First-principles data

r²SCAN predicts that La segregant at the Σ3 (112)[11̄0] STGB in bcc Mo (one solute atom per 0.73 nm²) (remark: not checked against measurements) has an E(solute at its most stable site on either fracture surface) − E(solute on a substitutional site in bulk Mo) of -4.91 eV.